Simulation summary

monoclinic HfO2 (P21/c), O interstitial, in the q = -2 charge state | r²SCAN | mean Bader charge per atom for 2 Hf atoms lying 3.3 Å from the defect center 2.63 e | O Bader charge (one atom, 4.1 Å from the defect center) -1.34 e | O Bader charge (one atom, 4.5 Å from the defect center) -1.36 e